{"formula": "bare RuAl(110)", "case": "surface Ru atom (bonded to 6 Al and 4 Ru, and to Cl of the adsorbate; 0.1 Å above the adsorbate-free surface's top heavy atom) beside intact adsorbed HCl, coverage 1.00 per nm²", "xc": "r²SCAN+rVV10", "remark": "at best metastable, as a reacted form is lower", "shortest bond length Ru-Al [Å]": 2.58, "longest bond length Ru-Al [Å]": 2.63, "shortest bond length Ru-Ru [Å]": 3.01, "longest bond length Ru-Ru [Å]": 3.04, "bond length Ru-Cl (to the adsorbate) [Å]": 2.56}